DFT results

S7SnY4 [P-3m1], at 0.5 GPa
functional: HSE06
computed smallest direct gap: 2.087 eV

YInI [P-3m1]
functional: LDA
density of states within about 0.2 eV of the Fermi level: 0.155 states/eV per atom

MoS4W [Pmmn]
functional: rev-vdW-DF2
volume: 18.0 Å³ per atom

AuCNO [Pm]
functional: r2SCAN50
computed smallest direct gap: 3.908 eV
median energy of the optical transitions: 7.746 eV

PuGa [I4/mmm]
functional: PBEsol+D3(BJ)-ATM
remark: doubtful: it relaxed to a cell whose proportions differ from the given one's by over 8%
computed band gap: 0.00 eV

CFeMoSi2Y2 [Cm]
functional: HSE06
formation energy: -0.45 eV per atom

AgAl2Cu2Ni3 [Pmmm], on the lattice of Pt3AgCu2Al2
functional: LDA
density of states within about 0.2 eV of the Fermi level: 0.466 states/eV per atom

Mg2Pd3Pt [Cmmm], +0.75% biaxial strain in the (001) plane
functional: r2SCAN+SOC
volume: 15.5 Å³ per atom

SbSnPS6 [R3]
functional: MACE-MPA-0 (machine-learned potential)
elastic constant C44: 16.24 GPa
Poisson's ratio (Hill average): 0.313
longitudinal speed of sound in a polycrystal: 4.101 km/s
transverse speed of sound in a polycrystal: 2.139 km/s
elastic Debye temperature: 253.5 K

C2SiTi [P63mc], -0.75% uniaxial strain along [11-20]
functional: LDA
remark: doubtful
hole mass (harmonic mean over directions): 1.496 m_e

As2GaIn3Sb2 [Pmm2], +1% uniaxial strain along [010]
functional: r2SCAN
computed band gap: 0.00 eV

PoZr [P63/mmc], +1.5% uniaxial strain along [1-100]
functional: r2SCAN
mean transverse strain: -0.453 %

Mo3N6V2Zr [P3m1]
functional: r2SCAN
density: 7.899 g/cm³
mean distance to the nearest neighbour: 2.124 Å
lattice constant a: 2.858 Å
lattice constant c: 16.79 Å

CoP4Rh3S4 [R3]
functional: GW (G₀W₀@r2SCAN)
computed smallest direct gap: 2.112 eV

AuFePd3 [Cmcm]
functional: TM
density of states within about 0.2 eV of the Fermi level: 0.594 states/eV per atom
spin polarisation near the Fermi level: -49.77 %
largest spin moment on one atom: 3.313 μB

Ta5Ti2 [R-3m], +2% uniaxial strain along [11-20], other dimensions held
functional: r2SCAN
mean distance to the nearest neighbour: 2.819 Å
shortest distance from Ti to its first shell of neighbours: 2.800 Å
longest distance from Ti to its first shell of neighbours: 2.912 Å

GaGe3Mn4 [R3], +3.6% biaxial strain in the (10-10) plane
functional: PBEsol
volume: 13.4 Å³ per atom

Zr4TiC4 [I4/m]
functional: PBEsol
elastic constant C33: 449.9 GPa
elastic constant C44: 119.1 GPa
Poisson's ratio (Hill average): 0.209
longitudinal speed of sound in a polycrystal: 7.766 km/s
transverse speed of sound in a polycrystal: 4.710 km/s
elastic Debye temperature: 649.1 K

GaS4V2 [Fd-3m]
functional: r2SCAN
remark: not the ground state
density: 3.861 g/cm³
mean distance to the nearest neighbour: 2.349 Å
lattice constant a: 10.10 Å
mean distance from the V site to its 6 nearest neighbours: 2.460 Å

Br6MgTi [R-3]
functional: HISS
computed band gap: 2.74 eV

Na3SeTaTe3 [R3m]
functional: LDA
remark: doubtful: it includes the strain energy of another functional's geometry
formation energy: -0.64 eV per atom

Mo2S6V [C2/m]
functional: rev-vdW-DF2
density of states within about 0.2 eV of the Fermi level: 0.369 states/eV per atom
spin polarisation near the Fermi level: 26.76 %
largest spin moment on one atom: 0.177 μB

AgBr4CuZn [P1], P1 order with 50% unlike pairs
functional: PBEsol
formation energy: -0.62 eV per atom

BaS3Si [C2/m]
functional: PBEsol+D3(BJ)
hole mass (harmonic mean over directions): 1.614 m_e